Computed values

Q: What does ωB97M-V/SMD//B3LYP-D4 give for H3PO4 attack on a SiF3-OSiF3 cluster representing SiO2 with Si–O bond rupture in aqueous medium (3 further explicit waters, etchant at 1 mol/L, associative path) (remark: this method missed its lab check)?
A: The gas-phase electronic contribution to the activation free energy at 25 °C is 43.3 kJ mol⁻¹, the solvation part of ΔG_act (continuum model, T = 25 °C) is 2.1 kJ mol⁻¹, the zero-point correction to the Gibbs free energy barrier at 25 °C is -4.4 kJ mol⁻¹, the thermal enthalpy contribution to the Gibbs free energy of activation at 25 °C is -0.8 kJ mol⁻¹ and the −TΔS contribution to ΔG‡ at 25 °C is -0.6 kJ mol⁻¹.

Task: estimate the ωB97M-V/SMD//B3LYP-D4 result for the aqueous oxidation of the Si-H bond of Si(SiH3)3-H (a cluster model of silicon) by H2O2 (3 further explicit waters, etchant at 1 mol/L, one-step oxidation) (remark: this method missed its lab check).
Answer: gas-phase electronic contribution to the activation free energy at 25 °C 73.9 kJ mol⁻¹, solvation part of ΔG_act (continuum model, T = 25 °C) 29.4 kJ mol⁻¹, zero-point correction to the Gibbs free energy barrier at 25 °C -5.3 kJ mol⁻¹, thermal enthalpy contribution to the Gibbs free energy of activation at 25 °C 2.2 kJ mol⁻¹ and −TΔS contribution to ΔG‡ at 25 °C 47.2 kJ mol⁻¹

Task: estimate the ωB97M-V/SMD//B3LYP-D4 result for HF attack on a Ti(OH)2F-OTi(OH)3 cluster representing TiO2 with Ti–O bond rupture in aqueous medium (3 further explicit waters, etchant at 1 mol/L, a path on which the metal first binds the new group) (remark: this method missed its lab check; the metal has fewer neighbors than in many solids, so may react far more easily than its film; the metal may hold too few waters; ωB97M-V's barriers on metals are below measured ones; forms with a further bridge, which can be much lower, were left out).
Answer: gas-phase electronic contribution to the activation free energy at 25 °C 110.5 kJ mol⁻¹, solvation part of ΔG_act (continuum model, T = 25 °C) -70.3 kJ mol⁻¹, zero-point correction to the Gibbs free energy barrier at 25 °C 5.8 kJ mol⁻¹, thermal enthalpy contribution to the Gibbs free energy of activation at 25 °C -3.6 kJ mol⁻¹ and −TΔS contribution to ΔG‡ at 25 °C 6.5 kJ mol⁻¹

Q: What does ωB97M-V/SMD//B3LYP-D4 give for the oxidation of the Ge–H bond in the SiGe cluster model Ge(SiH3)3–H by ClO⁻ in water (3 further explicit waters, etchant at 1 mol/L, one-step oxidation) (remark: this method missed its lab check; B3LYP-D4 and ωB97M-V disagree, so the saddle may be misplaced; only the oxidant's O transfer was searched, and its Cl transfer may be much faster; ωB97M-V's barriers for Ge and SiGe are far above those from measured etch rates)?
A: The gas-phase electronic contribution to the activation free energy at 25 °C is 58.2 kJ mol⁻¹, the solvation part of ΔG_act (continuum model, T = 25 °C) is 11.7 kJ mol⁻¹, the zero-point correction to the Gibbs free energy barrier at 25 °C is -5.0 kJ mol⁻¹, the thermal enthalpy contribution to the Gibbs free energy of activation at 25 °C is 4.4 kJ mol⁻¹ and the −TΔS contribution to ΔG‡ at 25 °C is 43.9 kJ mol⁻¹.

Task: estimate the ωB97M-V/SMD//B3LYP-D4 result for the aqueous-phase peracetic acid oxidation of the Si-Sn bond in a SiH3-SnH3 cluster representing SiGeSn (3 further explicit waters, etchant at 1 mol/L, multistep oxidation) (remark: this method missed its lab check).
Answer: gas-phase electronic contribution to the activation free energy at 25 °C 107.7 kJ mol⁻¹, solvation part of ΔG_act (continuum model, T = 25 °C) -53.4 kJ mol⁻¹, zero-point correction to the Gibbs free energy barrier at 25 °C 0.0 kJ mol⁻¹, thermal enthalpy contribution to the Gibbs free energy of activation at 25 °C 1.2 kJ mol⁻¹ and −TΔS contribution to ΔG‡ at 25 °C 46.3 kJ mol⁻¹

Task: estimate the ωB97M-V/SMD//B3LYP-D4 result for the SiH2(SiH3)-H + H2O2 + HF reaction in water oxidizing the Si-H bond (silicon cluster model) (3 further explicit waters, etchant at 1 mol/L, its parts already together, multistep oxidation) (remark: this method missed its lab check).
Answer: gas-phase electronic contribution to the activation free energy at 25 °C 190.5 kJ mol⁻¹, solvation part of ΔG_act (continuum model, T = 25 °C) -83.6 kJ mol⁻¹, zero-point correction to the Gibbs free energy barrier at 25 °C -7.2 kJ mol⁻¹, thermal enthalpy contribution to the Gibbs free energy of activation at 25 °C 4.2 kJ mol⁻¹ and −TΔS contribution to ΔG‡ at 25 °C 36.7 kJ mol⁻¹

Q: What does ωB97M-V/SMD//B3LYP-D4 give for HF2⁻-induced Ge–Ge cleavage of Ge(GeH3)(OH)F-GeH3 in water (cluster model for Ge) (3 further explicit waters, etchant at 1 mol/L, associative path) (remark: this method missed its lab check; ωB97M-V's barriers for Ge and SiGe are far above those from measured etch rates)?
A: The gas-phase electronic contribution to the activation free energy at 25 °C is -7.4 kJ mol⁻¹, the solvation part of ΔG_act (continuum model, T = 25 °C) is 75.2 kJ mol⁻¹, the zero-point correction to the Gibbs free energy barrier at 25 °C is -0.7 kJ mol⁻¹, the thermal enthalpy contribution to the Gibbs free energy of activation at 25 °C is -2.0 kJ mol⁻¹ and the −TΔS contribution to ΔG‡ at 25 °C is 59.6 kJ mol⁻¹.

Task: estimate the ωB97M-V/SMD//B3LYP-D4 result for Ge–Si bond cleavage in Ge(SiH3)2(OH)-SiH3 (a cluster model of SiGe) by NH2O⁻ in aqueous solution (3 further explicit waters, etchant at 1 mol/L, associative path) (remark: this method missed its lab check; ωB97M-V's barriers for Ge and SiGe are far above those from measured etch rates).
Answer: gas-phase electronic contribution to the activation free energy at 25 °C -22.1 kJ mol⁻¹, solvation part of ΔG_act (continuum model, T = 25 °C) 59.5 kJ mol⁻¹, zero-point correction to the Gibbs free energy barrier at 25 °C -5.2 kJ mol⁻¹, thermal enthalpy contribution to the Gibbs free energy of activation at 25 °C 1.0 kJ mol⁻¹ and −TΔS contribution to ΔG‡ at 25 °C 51.8 kJ mol⁻¹